| compound | symmetry | system | theory | quadrupole coupling eQVzz/h of ⁶⁹Ga [MHz] | net spin on the atom (in its Voronoi cell) [electrons] |
|---|---|---|---|---|---|
| wurtzite GaN | P63mc | Sr on Ga's site, charge +1, spin 1, about Cs symmetry, nucleus: Ga with 4 N at 1.92 to 1.96 Å, 1.96 Å from the atom with the most spin, mean of 2 alike | DD-PBE0 on HSE06 geometries | 22.7 | -0.007 |